Computed values

Calculations on the gas-phase reaction TePhCl → TeCl + Ph with a collision-limit estimate on PBE0-D3(BJ) (remark: not checked against measurements; spin-orbit coupling is treated only roughly) yield a log10 of an upper bound on the high-pressure rate constant in s⁻¹ (200 °C) of -10.5, a log10 of an upper bound on the high-pressure rate constant in s⁻¹ (300 °C) of -5.5 and a log10 of an upper bound on the high-pressure rate constant in s⁻¹ (400 °C) of -2.0.

Calculations on gaseous NiH2 (name: nickel dihydride) with ωB97M-V//ωB97X-D3(BJ) yield a Ni 3d share of the extra electron's orbital in the relaxed anion of 66 %, a Ni 4s share of the extra electron's orbital in the relaxed anion of 32 % and a root-mean-square radius of the extra electron's orbital in the relaxed anion of 1.3 Å.

With r²SCAN on r²SCAN+rVV10 geometries, we obtain for the reaction Si-O + H2 → Si-H + H-O of one molecule with one Si-O bond in organosilicate glass (SiCOH) with 25% of its bridges as Si-CH2-Si (Si32C16O48H32 model) (for one 1.63 Å Si–O bond selected for low transition-state energy, attacked Si coordinated by 3 O and 1 C, leaving O by 2 Si, Si–O–Si angle 138°) (remark: the same calculation in r2SCAN+rVV10 missed its lab check on reaction energies; the glass is a bond-switching model) a reaction energy (from the free gas and the empty glass, negative if favourable) of 1.18 eV.

With RPBE ΔSCF on r²SCAN+rVV10 geometries, we obtain for an F atom (bonded to C; one of 6 alike) of intact adsorbed hexafluoroacetylacetone (enol) on clean Cu(111) (adsorbed at a surface density of 1.14 × 10¹⁴ per cm²) (remark: not checked against measurements) a core-level F 1s binding-energy shift (relative to F bonded to C in gaseous Hhfac, 1.34 Å from its heavy neighbour, after adding the adsorbate-free surface's work function) of -2.51 eV.

Calculations on the splitting of surface-bound Si2H6 into surface-bound SiH3SiH2 and one hydrogen adatom on the Si termination of C54-TiSi2(111) precovered with CH3CH(CH3)O at an areal density of 4.4 nm⁻² (lateral cell area: 1.36 nm²) with optB88-vdW//rev-vdW-DF2 (remark: the same calculation in rev-vdW-DF2 missed its lab check on clean surfaces' barriers; the surface itself rearranges; the layer rearranges into a lower form than its reference; an adsorbed state may be short-lived; the layer has a lower arrangement that the search missed; counts from the reactant's rearranged layer; the top may be too high, as its layer is in a higher form than the reactant's; the search may have missed a lower arrangement of the layer; the barrier may be far too high, as the top wasn't joined to the reactant; no saddle, as the path falls straight to the products; further bonds break past the saddle) yield an energy of the proposed path's top above the adsorbed reactant of 1.31 eV.

Calculations on an unsupported (001) nanosheet comprising 6 cationic layers of orthorhombic Pbcn-ZrO2 (1 adsorbed H2O per face per 28 Å² surface unit cell, indices based on a 5.0 × 5.6 × 5.2 Å unit cell) with PBEsol on r²SCAN+rVV10 geometries (remark: not checked against measurements; the Pbcn crystal isn't quite a minimum; it may have no barrier to the lower form; sensitive to the arrangement of H; only metastable) yield a magnitude of the difference between its faces' vacuum levels of 0.00 eV.

With ωB97M-V//ωB97X-D3(BJ), we obtain for gaseous SnOCl⁻ (anion of: chlorooxotin) a ground-state spin multiplicity of 1.

With LAK on r²SCAN geometries, we obtain for an O atom (bonded to 2 In and 1 Ga; 3.27 Å from the defect) at an O vacancy holding two H (charge 0; as two H on metals; the missing O was bonded to 4 In; nearest metals In at 2.1 Å, In at 2.2 Å, In at 2.6 Å, In at 2.6 Å and In at 3.3 Å) in amorphous 4:2:3 indium-gallium-zinc oxide (remark: such values missed their lab check; a learned potential made the glass) a quadrupole coupling C_Q of ¹⁷O of 3.70 MHz.

With HSE06, we obtain for a carbon atom occupying an oxygen lattice site in wurtzite OZn in No. 186 (charge +1, spin 3/2, about C3v symmetry, nucleus: O with 4 Zn at 1.93 to 2.00 Å, 3.22 Å from the atom with the most spin, mean of 9 alike) (remark: this charge is never the stable one) an isotropic ¹⁷O hyperfine coupling a of -3.51 MHz, an axial ¹⁷O hyperfine coupling b (A∥ = a + 2b) of -2.63 MHz, a quadrupole coupling eQVzz/h of ¹⁷O of -0.65 MHz, a field-gradient asymmetry η of 0.50, a net spin on the atom (in its Voronoi cell) of 0.041 electrons and a net s spin on the atom (in its PAW sphere) of 0.002 electrons.

Calculations on ZrCp(NMe2)3 adsorbed on fluorinated monoclinic HfO2(001), with 7.6 bridging F per nm² (molecular adsorption, coverage 0.95 nm⁻²) with ωB97M-V//r²SCAN+rVV10 (remark: not checked against measurements; one of several forms of this termination; the surface is metastable, as it has a lower form) yield an adsorption energy (negative if bound) of -2.88 eV.

Calculations on the reaction MoOCl4* → MoOCl3* + Cl* on Mo(110) precovered with 10.7 Si per nm² (1.12 nm² cell) with optB88-vdW//rev-vdW-DF2 (remark: the same calculation in rev-vdW-DF2 missed its lab check on clean surfaces' barriers; the clean surface's value is doubtful) yield an energy of the transition state less that on the clean surface, both relative to the gas of 3.62 eV.

With r²SCAN+rVV10, we obtain for the etch step (*N)2SiF2 + HF(g) → (*N)SiF3 + *NH (HF breaking the Si-N back bond; once the site has reacted with 1 HF; the site also has a dative bond to *NH2) on (0001)-oriented β-Si3N4 capped with F and NH at respective areal densities of 6.0 and 6.0 per nm² (1.50 nm² slab model) (remark: other bonds change too) a length of the new Si-F bond in the product of 1.59 Å and a length of the new N-H bond in the product of 1.01 Å.

With transition-state theory on rev-vdW-DF2//r²SCAN+rVV10 (no better than guessing on published processes), we obtain for the initial uptake of tricarbonyl(cycloheptatriene)molybdenum after the inhibitor butanal (100 Pa; a layer with a one-molecule gap in each cell wherever it stays) on clean TiN(100) vs. a-Al2O3 with 7.2 OH/nm² (precursor gas at 10 Pa) (remark: this method missed its lab check on sticking probabilities; first steps on ideal surfaces, not a film's selectivity; one patch of a glass that a learned potential made; the slab has a lower form; this approach missed its lab check on selectivity; uptake on Al2O3 is rough; uptake on TiN(100) is rough) a log10 of the uptake rate on TiN(100) over that on Al2O3 (350 °C) of -10.3.

Calculations on monoclinic (P21/c) HfO2 with Ga on 9.38% of the cation sites and P on 9.38% of the cation sites (stress-free, one quasi-random Hf26Ga3P3O64 cell) with r²SCAN (remark: not checked against measurements) yield a mean optical permittivity of 4.30.

Calculations on a MIM capacitor stack with an amorphous Al2O3 dielectric, TaN(001) electrodes and 4.8 added O atoms per nm² (interface index 1) with PBEsol (remark: one small model of the interface; the same calculation in HSE06 failed its lab check) yield an electron barrier from the Fermi level to the oxide's CBM of 0.76 eV.

Calculations on GaN in No. 186 (wurtzite phase, (11-20) biaxial tension, equal in-plane strains, zero stress normal to the plane) with r²SCAN yield a strain energy (at 0.8% biaxial strain) of 1.7 meV/atom, a strain energy (at 2% biaxial strain) of 11.1 meV/atom, a strain energy (at 4% biaxial strain) of 44.2 meV/atom, a strain energy (at 6% biaxial strain) of 96.9 meV/atom, a strain energy (at 8% biaxial strain) of 167.4 meV/atom and a strain energy (at 10% biaxial strain) of 252.5 meV/atom.

Calculations on TiO2 (rutile) ((100) film strained 25% of the way to the lattice of WO2, space group Pnnm, the ideal rutile cell's axes) with LDA (remark: the same calculation in PBEsol on the r2SCAN+rVV10 structure missed its lab check) yield an optical permittivity along a of 7.25, an optical permittivity along b of 7.39 and an optical permittivity along c of 8.87.

With CCSD(T)//ωB97X-D3(BJ), we obtain for the gas-phase formation of Cu(C2H5) and Zn(C2H5)I from CuI and Zn(C2H5)2 via ligand exchange (remark: not checked against measurements) a reaction enthalpy at 298 K of 4.6 kJ/mol.

With RPBE//rev-vdW-DF2, we obtain for the reaction Al(CH3CH(CH2)CH3)3Cl* → Al(CH3CH(CH2)CH3)3* + Cl* on Al-terminated θ-CuAl2(001) (remark: no saddle was found on the path) an energy of the proposed path's top above the adsorbed reactant of 0.51 eV.

Calculations on ZrO2 with the monoclinic P21/c structure, Dy acceptors on 18.8% of the cation sublattice, O-site vacancies (4.69%) providing charge compensation (σ = 0, single SQS configuration, Zr26Dy6O61) with r²SCAN+rVV10 yield a mean Born effective charge of Dy of 3.93 e, a mean Born effective charge of Zr of 5.20 e and a mean Born effective charge of O of -2.60 e.

Calculations on an antiparallel bilayer of boron phosphide on MoS2 with its upper layer shifted 7/12 of the cell's long diagonal from AbA Ac stacking (sites lettered from the bottom, anions in capitals, strained to a common lattice, AbA Ba is at 1/3) with r²SCAN+rVV10 (remark: not checked against measurements) yield an energy relative to AbA Ba stacking of -17.16 meV per unit cell, an interlayer spacing between the facing atomic planes of 3.415 Å and an electrostatic potential step (vacuum above minus below) of 220.5 mV.

With ωB97X-D3(BJ), we obtain for gaseous MgH(OH)⁻ (doublet, anion of: hydrido(hydroxo)magnesium) a zero-point energy of 0.441 eV.

Calculations on substitutional Mn on Ni sites at the (101) twin boundary of MnP-type NiSi (solute on the most highly compressed Ni site, 1.01 nm² of boundary per solute atom) with r²SCAN (remark: not checked against measurements) yield a segregation energy from a substitutional site in bulk NiSi (negative if bound) of 0.61 eV.

With PBEsol + Landauer transport, we obtain for the N interstitial at the Σ5 (310)[001] symmetric tilt GB of CsCl-structured RuAl (boundary loaded with 3.55 solute atoms per nm²) (remark: the same calculation in r2SCAN missed its lab check on pure metals' clean boundaries) a specific resistance added to the clean boundary's of 0.5 fΩ m², a specific resistance of 2.73 fΩ m², a mean electron reflection probability of 78.2 % and a Landauer conductance per area of 0.2861 ×10¹⁵ S/m².

With HSE06 on r²SCAN geometries, we obtain for an O atom (bonded to 1 In and 2 Ga; 3.26 Å from the defect) at an O vacancy holding one H (charge +1; as H on metal; the missing O was bonded to 3 In and 1 Ga; nearest metals Ga at 1.8 Å, In at 2.3 Å, In at 2.4 Å, Ga at 3.2 Å and In at 3.3 Å) in In-Ga-O in the amorphous phase (In:Ga at. ratio 1:1) (remark: such values missed their lab check; a learned potential made the glass) a quadrupole coupling C_Q of ¹⁷O of 4.85 MHz.

Calculations on the gas-phase dissociative ionization e⁻ + SiMe3(NHSiMe3) → SiMe3⁺ + NHSiMe3 + 2 e⁻ with PBE0-D3(BJ)//ωB97X-D3(BJ) (remark: not checked against measurements) yield a thermochemical threshold energy at 0 K of 10.99 eV.

With HSE06, we obtain for the Ag adatom defect in free-standing monolayer MoSe2 (2H phase) (remark: not checked against measurements) a binding energy of the free neutral atom to the sheet (positive if bound) of 0.37 eV.

With r²SCAN, we obtain for an O atom (bonded to 1 In and 2 Ga; 2.81 Å from the defect) at an O vacancy (charge +2; the missing O was bonded to 2 In and 1 Ga; nearest metals In at 2.4 Å, Ga at 2.6 Å, Ga at 2.8 Å, In at 3.0 Å and Ga at 3.2 Å) in amorphous In-Ga-Zn oxide (In:Ga:Zn = 1:2:1) (remark: not checked against measurements; a learned potential made the glass; without the cell's charged background, about 0.2 eV higher per unit of positive charge; with the core hole its sign may differ) an initial-state O 1s binding-energy shift (relative to its element's mean in the defect-free film) of 0.27 eV and an initial-state O 1s binding-energy shift (relative to the same atom without the defect) of 0.37 eV.

Calculations on the aqueous conversion of [Co(NH3)2(H2O)4]²⁺ (octahedral, quartet) to [Co(NH3)2(H2O)3]²⁺ (trigonal bipyramidal, quartet) (balanced with H2O(l)) with PBE0-D3(BJ)/SMD//B3LYP-D4 with no outer waters (remark: not checked against measurements) yield a standard Gibbs energy change at 25 °C of 5.5 kJ/mol.

With HSE06, we obtain for the complex formed by zinc at a substitutional site and zinc at a substitutional site in c-Si (charge +1, spin 1/2, about C2h symmetry, nucleus: Si with 4 Si at 2.35 to 2.36 Å, 3.79 Å from the atom with the most spin, mean of 4 alike) (remark: probably depends on the cell's size; sensitive to the k-mesh; the isotropic part lacks core polarization) an isotropic ²⁹Si hyperfine coupling a of -3.46 MHz and an axial ²⁹Si hyperfine coupling b (A∥ = a + 2b) of -2.90 MHz.

Calculations on gaseous SnMeCl (name: chloro(methyl)tin) with ωB97M-V//ωB97X-D3(BJ) yield a change in the cation's energy on relaxing from the neutral's geometry of -0.27 eV and a change in the anion's energy on relaxing from the neutral's geometry of -0.15 eV.

With scalar-relativistic CCSD(T), we obtain for an isolated pair of neutral Ni and Cd atoms (lowest electronic state found, head-on collision, by centre-of-mass energy) (remark: not checked against measurements; less sure, as one determinant describes the pair poorly) a distance of closest approach (at 10 eV) of 1.605 Å and a distance of closest approach (at 30 eV) of 1.362 Å.